Formula; Symmetry; System; Functional; Remark; Result
wurtzite polymorph of Al0.75Sc0.25N with As substituting for 2.08 of every 100 anions; -; zero pressure, one Al36Sc12N47As SQS; r2SCAN+rVV10; -; "static dielectric tensor component ε11 = ε22 at constant strain (3 ∥ c) 9.30; static dielectric constant along c at fixed strain 12.43"
low-density amorphous InGaZnO4 (mass density 5.24 g/cm³) containing an Cl_i defect; -; charge -1, as a chloride ion, with Cl bonded to Zn at 2.37 Å, Zn at 2.53 Å; DFT (r2SCAN); a learned potential made the glass; "harmonic frequency of the defect's highest localized mode with the host clamped 219 1/cm; QTAIM charge of that Cl atom -0.68 e"
Ru_Sc in ScSi(010) (Sc termination, depth 4.8 Å); -; axes c < a < b; rev-vdW-DF2; "this method missed its lab check on pure metals; run without spin, though it may be magnetic"; E_sub (Ru replacing Sc, solid Ru and Sc as references) 1.77 eV
amorphous WO3 with 4.1 OH per nm² (a model of tungsten's native oxide) versus amorphous Si3N4 with 4.3 NH2 and 4.3 NH per nm²; -; initial uptake of bis(acetylacetonato)dioxomolybdenum with no inhibitor, precursor partial pressure 10 Pa; transition-state theory on r2SCAN+rVV10 (no better than guessing on published processes); "this method missed its lab check on sticking probabilities; first steps on ideal surfaces, not a film's selectivity; one patch of a glass that a learned potential made; the limits are for a further step that takes 1 s or no time; the slab has a lower form; this approach missed its lab check on selectivity; uptake on Si3N4 may be too low; uptake on oxidised W is rough"; "lower bound on log10 of the oxidized W:Si3N4 uptake-rate ratio at 150 °C -10.7; lower bound on log10 of the oxidized W:Si3N4 uptake-rate ratio at 250 °C -9.1; lower bound on log10 of the oxidized W:Si3N4 uptake-rate ratio at 350 °C -7.9; upper end of the estimated range of log10 of the oxidized W to Si3N4 uptake rate ratio at 150 °C 1.2; upper end of the estimated range of log10 of the oxidized W to Si3N4 uptake rate ratio at 250 °C -0.3; upper end of the estimated range of log10 of the oxidized W to Si3N4 uptake rate ratio at 350 °C -0.5"
non-crystalline Al2O3 with 7.2 surface OH groups per square nanometer; -; reaction HfCp(OMe)3 → Hf(C5H5)(OMe)2* + OMe* (HfCp(OMe)3 = (cyclopentadienyl)trimethoxohafnium), slab cell with a surface area of 1.11 nm²; HSE06-D3(BJ)//r2SCAN+rVV10; "r2SCAN+rVV10 missed its lab check on barriers; a lower path may exist; crowded by its periodic images; one patch of a glass that a learned potential made; the slab has a lower form"; "transition-state energy relative to the adsorbed state 0.59 eV; ΔETS (vs. separated reactants) -1.38 eV"
amorphous In-Ga-Zn oxide (In:Ga:Zn = 1:4:1); -; "O atom (bonded to 3 Ga; 3.57 Å from the defect) at an O vacancy holding two H (charge +2; as one H on metal and a hydroxyl; the missing O was bonded to 1 In and 2 Ga; nearest metals Ga at 1.6 Å, Ga at 2.0 Å, In at 2.6 Å, Ga at 3.2 Å and Ga at 3.3 Å)"; DFT (r2SCAN); "such values missed their lab check; a learned potential made the glass"; "NQCC C_Q for ¹⁷O 3.97 MHz; electric field gradient asymmetry parameter 0.19"
CuAu-I GaAlAs2; -; B replacing Al, alloy with ordered site occupancies; DD-RSH-CAM; -; "nearest-neighbor B-As distance (charge state 0) 2.16 Å; off-centre displacement of the B atom at charge 0 0.01 Å"
W(CO)6 adsorbed on a free sheet of graphene; -; coverage 0.77 per nm², intact; r2SCAN+rVV10; -; shortest non-bonded adsorbate O to surface C distance 3.22 Å
dissociative attachment of a free electron to NiHCl (gas phase, products NiH⁻ and Cl); -; -; r2SCAN-D4//ωB97X-D3(BJ); "not checked against measurements; a ground state's spin is unsure"; thermochemical threshold at 0 K 3.09 eV
RuAl; Pm-3m; free-standing 0.78 nm thick (111) film, 9 atomic layers, both faces Al-terminated, with 6.5 F atoms/nm² adsorbed in an ordered layer on the top face; PBEsol on rescaled r2SCAN geometries; not checked against measurements; energy of adsorption per fluorine atom from 1/2 F2, negative when bound, neglecting zero-point vibrations -4.05 eV
pristine W(110); -; "reaction MoOCl4 → MoOCl3* + Cl* at a full inhibitor layer of butanethiol (bound by BuSH → C4H9* + S* + ½ H2; 2.7 per nm²), less one molecule per cell,, slab cell with a surface area of 1.48 nm²"; optB88-vdW//r2SCAN+rVV10; not checked against measurements; "ΔETS (vs. separated reactants) -4.55 eV; transition-state energy relative to the adsorbed state 0.15 eV"
pristine Cu(111); -; reaction HfCp2Me2 → Hf(C5H5)Me2* + C5H5* (HfCp2Me2 = bis(cyclopentadienyl)dimethylhafnium), slab cell with a surface area of 0.88 nm²; rev-vdW-DF2//r2SCAN+rVV10; "r2SCAN+rVV10 missed its lab check on barriers; crowded by its periodic images"; "transition-state energy relative to the adsorbed state 1.35 eV; ΔETS (vs. separated reactants) 0.66 eV"
otherwise Cl-covered Ge(001)-2×1; -; reaction PH3(g) → PH2* + H* (dissociative adsorption) at the two atoms of one dimer (bare Ge and bare Ge), 2.56 nm² cell; r2SCAN+rVV10; -; "ΔE_ZPE of the intrinsic activation barrier (adsorbed state → TS) -0.11 eV; ΔE_ZPE of the TS with respect to the separated reactants -0.02 eV; ΔE_ZPE of adsorption, prior to reaction 0.10 eV; change in zero-point energy from the separated reactants to the product 0.05 eV"
adsorbed CH2CH2I on Ni(111); -; -; optB88-vdW//rev-vdW-DF2; "the same calculation in rev-vdW-DF2 missed its lab check; some starts fell apart, so it may be short-lived"; formation energy w.r.t. CH4(g) + HI(g) + H2(g) 1.41 eV
amorphous In-Ga-Zn oxide (In:Ga:Zn = 5:1:3); -; "O atom (bonded to 2 In and 2 Zn; 2.70 Å from the defect) at an O vacancy (charge +2; the missing O was bonded to 4 In; nearest metals In at 2.1 Å, In at 2.4 Å, In at 2.5 Å, In at 2.6 Å and Zn at 3.7 Å)"; LAK on r2SCAN geometries; "such values missed their lab check; a learned potential made the glass"; NQCC C_Q for ¹⁷O -3.06 MHz
SiHF3 adsorbed on Si-terminated tetragonal WSi2(112); -; -; rev-vdW-DF2; -; "longest F–Si bond in the adsorbed species 1.59 Å; d_Si–H of the adsorbed species 1.47 Å"
B-Nb2O5; C2/c; C on O's site, on the 8f site with 2 Nb neighbours at a mean 1.94 Å; r2SCAN with HSE06 band edges; "a lower state may be missing; a charge may not be stable; a further charge may be stable"; highest stable charge q 6 e
diamond cubic Si; Fd-3m; N on Si's site, charge 0, spin 1/2, about C3v symmetry, nucleus: Si with 4 Si at 2.32 to 2.35 Å, 2.32 Å from the atom with the most spin, mean of 3 alike; r2SCAN on HSE06 geometries; the isotropic part lacks core polarization; "isotropic part of the ²⁹Si hyperfine tensor 7.09 MHz; anisotropic part b of the silicon-29 hyperfine interaction (where A∥ = a + 2b) -1.18 MHz"
gaseous OPh; -; name: phenoxyl radical; r2SCAN-D4//ωB97X-D3(BJ); not checked against measurements; "vertical ionisation energy (VIE) 8.84 eV; vertical electron affinity EA_v 2.04 eV; vertical detachment energy of the anion 2.18 eV"
Ag; Fm-3m; interstitial F; DFT (r2SCAN); -; "relaxation volume V_rel calculated with a supercell of 216 lattice sites 18.7 Å^3; distance from the point-defect atom to the closest silver atom 2.32 Å; Bader charge of the F defect atom -0.77 e"
gaseous LuMe⁺; -; doublet, cation of: methyllutetium; ωB97X-D3(BJ); -; "stockholder (Hirshfeld) charge on Lu 1.13 e; Hirshfeld fragment charge of the CH3 ligand -0.13 e; Hirshfeld ρs(Lu) 0.93; CH3 spin population (Hirshfeld) 0.07"
single Co adatom on TiN(111) with 1 ML of F occupying the sites of the next N layer; -; without surface reaction; RPBE; "the same calculation in r2SCAN+rVV10 missed its lab check; rests on an intact structure that is metastable against reacting with the surface; an idealized termination"; E_bind vs. free atom (> 0 if bound) 0.76 eV
amorphous In-Ga-Zn oxide (In:Ga:Zn = 3:1:1); -; "O atom (bonded to 4 In; 3.96 Å from the defect) at interstitial H (charge -1; as H on metal; nearest metals In at 1.9 Å, In at 2.1 Å, In at 2.9 Å, In at 3.2 Å and In at 3.7 Å)"; DFT (r2SCAN); "such values missed their lab check; a learned potential made the glass; usually not the lowest form at this charge; includes a lasting rearrangement of the glass"; "NQCC C_Q for ¹⁷O 2.96 MHz; electric field gradient asymmetry parameter 0.79"
HfZrO4 (HZO); Pc; Co replacing Hf, net magnetization 5 μB (q = 0), 4 μB (q = -1); HISS; "the same atoms are lower as another defect; the host also self-traps holes; such values missed their lab check"; "vertical PL energy, valence band hole captured by the defect at q = -1 0.21 eV; optical ionization energy (vertical) for hole detrapping from charge 0 2.93 eV"
loss of one H atom from adsorbed SiHI2 to the surface, forming SiI2* and H*, on Si-terminated CoSi2(111); -; -; harmonic transition-state theory on r2SCAN+rVV10//rev-vdW-DF2; the same calculation in rev-vdW-DF2 missed its lab check on barriers; "log10 of the forward rate constant in s⁻¹ at 200 °C 10.6; log10 of the forward rate constant in s⁻¹ at 300 °C 11.0; log10 of the forward rate constant in s⁻¹ at 400 °C 11.3; log10 of the reverse rate constant in s⁻¹ at 300 °C, per site at unit coverages 7.5"
Ti (titanium); P63/mmc; (0001) facet, Ti atom 2.19 Å beneath the top atom of a relaxed 1×1 slab, 18.6 Å thick, cleaved across a 2.32 Å interlayer gap; DFT (r2SCAN); "in r2SCAN the structure is unstable, or nearly so, even before it's strained; r2SCAN probably overstates the clean faces' magnetism"; "outward relaxation relative to the bulk-terminated position 0.06 Å; lateral atomic relaxation from the bulk-truncated position 0.00 Å; net Bader charge 0.17 e; nearest-neighbour Ti-Ti distance 2.772 Å; magnetic moment on the atom 0.22 Bohr magnetons"
Cl on O's site in amorphous In-Ga-Zn oxide (In:Ga:Zn = 1:2:1); -; at an O site originally bonded to Ga at 1.84 Å, Ga at 1.87 Å, Zn at 2.33 Å; HSE06 (relaxed in HSE06); "a learned potential made the glass; not checked against measurements; one site in one model"; "O vacancy filling energy relative to ½Cl2 (q = 0 empty, q = +1 filled, EF at the CBM, negative if exothermic) -2.18 eV; O vacancy filling energy relative to ½Cl2 (q = +2 empty, q = +1 filled, EF at the CBM, negative if exothermic) -2.37 eV"
the gas-phase oxidative addition Rh(C2H4)Cp + NH3 → RhH(C2H4)(NH2)Cp; -; -; ωB97X-D3(BJ); -; "Rh partial charge in the first reactant (Hirshfeld scheme) 0.31 e; d(N–H) of the reacting bond in the second reactant 1.01 Å; second-reactant Mayer bond order for the N–H bond that undergoes reaction 1.00; Hirshfeld charge of the nitrogen atom in the second reactant -0.33 e"
otherwise H-terminated 4H-SiC(000-1) with bilayer steps; -; "reaction SiH4(g) → SiH3* + H* (dissociative adsorption; SiH3 goes to the C atom and H to the Si atom) at an atom of a step's edge and a top atom bonded to it (bare Si and bare C), lateral cell area of 2.62 nm²"; rev-vdW-DF2//r2SCAN+rVV10; r2SCAN+rVV10 missed its lab check on barriers; "forward reaction barrier from the adsorbed state 0.22 eV; relative energy of the transition state (zero = separated reactants) -0.11 eV; reverse activation energy 2.83 eV; ΔE‡_overall, largest rise from any state to a subsequent one 0.22 eV"
Zn(C2H5)2(a) + MoO2F2(a) → Zn(C2H5)2F(a) + MoO2F(a) on a Mo(110) surface; -; -; r2SCAN+rVV10//rev-vdW-DF2; "the same calculation in rev-vdW-DF2 missed its lab check; a lower path, on which other bonds change too, may exist; only an estimate, as no saddle converged"; ΔE‡ from the separately adsorbed reactants 0.66 eV
CH3CO(a) → CH2CO(a) + H(a) on the Ru(10-15) facet; -; -; optB88-vdW//rev-vdW-DF2; the same calculation in rev-vdW-DF2 missed its lab check; Ea from the adsorbed reactant 0.50 eV
charge-compensated La-doped tetragonal ZrO2 (P42/nmc) with La on 12.5% of cation sites and vacancies on 3.12% of O sites; -; epitaxial constraint: polar phase (001), biaxial strain -2%, orientation of lowest energy for this phase, 1 SQS, Zr28La4O62; r2SCAN+rVV10; the tetragonal cell is distorted, and is tetragonal only on average; "mass per unit volume 6.214 g/cm3; effective frequency of the polar phonons 239 1/cm"